{"compound": "strontium oxide", "space_group": "#194", "method": "GW (G0W0 from r2SCAN)", "calculated energy gap [eV]": 4.6, "experiment": "SrO (Fm-3m): band gap = 5.8 eV"}
{"compound": "potassium magnesium hafnium telluride (K₂MgHfTe₄)", "space_group": "#121", "method": "PET-OMAD-S (machine-learned potential)", "incompressibility [GPa]": 19}
{"compound": "AlInPSb", "space_group": "#17", "method": "HSEsol", "calculated energy gap [eV]": 0.9}
{"compound": "palladium germanide (Pd₂Ge)", "space_group": "#129", "method": "PET-OMat-S (machine-learned potential)", "ΔEf [eV atom⁻¹]": -0.5}
{"compound": "Al₃Ir₃TiHf₂Mg₃", "space_group": "#44", "system": "under biaxial strain of -0.75% in the (001) plane", "method": "PBEsol", "remark": "doubtful", "static εr": 36}
{"compound": "TiZr₃ intermetallic", "space_group": "#123", "system": "in the unit cell of TiTa₃", "method": "HSE06", "near-Fermi-level density of states (DOS, window half-width ≈ 0.2 eV) [states/eV per atom]": 1.086, "Fermi velocity averaged over the Fermi surface [10⁵ m/s]": 4.310}
{"compound": "hafnium zirconium tantalum silicide (HfZrTa₂Si₂)", "space_group": "#42", "method": "r2SCAN", "λep": 0.364, "300 K electron mean free path [nm]": 5.769}
{"compound": "ZrHfCa₂Sb₃P", "space_group": "#6", "method": "PET-MAD-S 1.6 (machine-learned potential)", "GH [GPa]": 39.52, "E_Hill [GPa]": 97.86, "ω_max(Γ) of the simulation cell [cm⁻¹]": 253.7, "mixing energy relative to Ca₂HfZrSb₄ and Ca₂HfZrP₄ in the P2/m structure [meV atom⁻¹]": 33.66, "Poisson's ratio (Voigt–Reuss–Hill average)": 0.238, "vL (polycrystal) [km s⁻¹]": 4.408}
{"compound": "rubidium yttrium scandium selenide (Rb₂YScSe₄)", "space_group": "#10", "method": "PBEsol", "V/N [A^3/atom]": 28}
{"compound": "gallium aluminum arsenide (GaAl₂As₃)", "space_group": "#156", "system": "under biaxial strain of +2.4% in the (11-20) plane", "method": "PBEsol", "calculated energy gap [eV]": 0.7}
{"compound": "CoPt₂Fe₂ intermetallic", "space_group": "#107", "method": "rev-vdW-DF2", "near-Fermi-level density of states (DOS, window half-width ≈ 0.2 eV) [states/eV per atom]": 0.828, "spin polarization around the Fermi energy [%]": -46.67, "maximum local spin moment [μ_B]": 2.856}
{"compound": "BaSrAlTaO6", "space_group": "F-43m", "method": "r2SCAN", "effective mass of electrons [m₀]": 0.88}
{"compound": "Mg₂BrI₃", "space_group": "#6", "system": "-3% uniaxial strain parallel to [010]", "method": "HSE06+D3", "remark": "without LO-TO splitting", "highest phonon wavenumber at q = 0 (without LO–TO splitting) [cm⁻¹]": 283}
{"compound": "MoGeAs", "space_group": "#129", "system": "in the unit cell of NbGeAs", "method": "LDA (VWN)", "near-Fermi-level density of states (DOS, window half-width ≈ 0.2 eV) [states/eV per atom]": 0.767}
{"compound": "Co₄La₂Si₃Ge", "space_group": "#38", "method": "r2SCAN", "density ρ [g/cm³]": 6.839, "average distance from each atom to its closest neighbor [Å]": 2.445, "unit-cell edge length a [Å]": 5.599, "lattice constant b [Å]": 5.598, "lattice constant c [Å]": 10.39, "mean interatomic distance between germanium and its 4 nearest neighbouring atoms [Å]": 2.344}
{"compound": "hafnium tin oxide (HfSnO₄)", "space_group": "#119", "method": "r2SCAN", "remark": "without LO-TO splitting", "highest phonon wavenumber at q = 0 (without LO–TO splitting) [cm⁻¹]": 730}
{"compound": "Ti₄Co₂Al₅Ga intermetallic", "space_group": "#139", "method": "PET-OMat-S (machine-learned potential)", "polycrystalline transverse sound velocity [km s⁻¹]": 4.048, "θD^el [K]": 546.6}
{"compound": "tantalum palladium silicide (TaPdSi)", "space_group": "#189", "method": "PBEsol+DMFT", "calculated energy gap [eV]": 0.0}
{"compound": "AlZnMgCuS₄", "space_group": "#82", "method": "PET-MAD-S 1.6 (machine-learned potential)", "GH [GPa]": 29.77, "E_Hill [GPa]": 78.64, "ω_max(Γ) of the simulation cell [cm⁻¹]": 421.4, "Poisson's ratio (Voigt–Reuss–Hill average)": 0.321, "vL (polycrystal) [km s⁻¹]": 5.891, "polycrystalline transverse sound velocity [km s⁻¹]": 3.027}
{"compound": "V₄Mo intermetallic", "space_group": "#166", "method": "r2SCAN", "near-Fermi-level density of states (DOS, window half-width ≈ 0.2 eV) [states/eV per atom]": 1.378}
{"compound": "MAX-phase GaMo₂C", "system": "under biaxial strain of +2% in the (0001) plane", "method": "LDA", "V/N [A^3/atom]": 13}
{"compound": "NiAlAs", "space_group": "F-43m", "method": "PET-OMat-S (machine-learned potential)", "vL (polycrystal) [km s⁻¹]": 5.200, "polycrystalline transverse sound velocity [km s⁻¹]": 2.314, "θD^el [K]": 313.6}
{"compound": "silver calcium antimonide (Ag₄CaSb₂)", "space_group": "#166", "method": "PET-OMat-S (machine-learned potential)", "V/N [A^3/atom]": 23}
{"compound": "YCuZnAl2", "space_group": "I4mm", "method": "PBEsol", "V/N [A^3/atom]": 17}
{"compound": "PtAu2", "space_group": "C2/m", "system": "+2.4% uniaxial strain along [100]", "method": "AM05", "near-Fermi-level density of states (DOS, window half-width ≈ 0.2 eV) [states/eV per atom]": 0.497}
{"compound": "nickel zinc silicide (NiZn₂Si)", "space_group": "#139", "system": "in the unit cell of NiCu₂Si", "method": "r2SCAN", "net magnetic moment μ [μB per atom]": 0.0}
{"compound": "CuAu-ordered AlGaN₂", "system": "at 12 GPa", "method": "DD-r2SCANH", "calculated energy gap [eV]": 5.3}
{"compound": "V₂In intermetallic", "space_group": "#139", "method": "PET-MAD-S 1.6 (machine-learned potential)", "remark": "without LO-TO splitting", "highest phonon wavenumber at q = 0 (without LO–TO splitting) [cm⁻¹]": 324}
{"compound": "NaYIn2Cl6", "space_group": "R3", "method": "optB88-vdW", "V/N [A^3/atom]": 28}
{"compound": "zirconium niobium aluminum carbide (ZrNbAlC)", "space_group": "#164", "method": "MACE-MPA-0 (machine-learned potential)", "ΔEf [eV atom⁻¹]": -0.6}
{"compound": "MoSiB₄", "space_group": "#191", "method": "WC", "near-Fermi-level density of states (DOS, window half-width ≈ 0.2 eV) [states/eV per atom]": 0.491}
{"compound": "yttrium cobalt platinum boride (Y₂CoPtB)", "space_group": "#123", "system": "under biaxial strain of +3% in the (110) plane", "method": "HSE06", "lowest Γ-point phonon frequency excluding acoustic modes (imaginary reported as negative) [cm⁻¹]": -64.96}